Simulation summary

Al4TaC5 in I4/m | DFT-HSE06 | calculated band gap: 0.00 eV
Ge<sub>2</sub>BiNbO<sub>6</sub> in R3, with the lattice vectors of Sn<sub>2</sub>BiNbO<sub>6</sub> | HLE17 | calculated band gap: 2.31 eV
K<sub>2</sub>PdNiH<sub>6</sub> in P-3m1 | DFT-HSE06 (remark: doubtful) | calculated band gap: 0.88 eV
Ni<sub>4</sub>AuSn in C2/m | DFT-r2SCAN | calculated band gap: 0.00 eV
ordered Mg<sub>0.4</sub>Cd<sub>0.4</sub>Zn<sub>0.2</sub>Te in Imm2 | vdW-DF-cx | calculated band gap: 1.31 eV
ZnSnN2 in R3m, started as R3m | HSEsol | calculated band gap: 0.00 eV
kyanite (Al<sub>2</sub>SiO<sub>5</sub>), ε<sub>biax</sub> = -1% in the (001) plane | DFT-HSE06 (remark: doubtful: a label or description may not fit the structure that was computed) | calculated band gap: 7.84 eV; vs expt.: unstrained Al2SiO5 (kyanite, P-1): band gap = 9.4 eV (300 K, normal-incidence specular reflectance)
GeI<sub>3</sub> in R-3 | r2SCAN+D3(BJ) | calculated band gap: 2.09 eV